silicon-III, -2.4% biaxial strain in the (001) plane
functional: WC
energy relative to the unstrained cell: 12.94 meV/atom
mean in-plane stress, positive in tension: -5.036 GPa

Sc2S3 (Immm), on the lattice of Sc2Se3
functional: DFT-PBEsol
lowest optical phonon at the zone centre (negative if imaginary): 90.61 cm⁻¹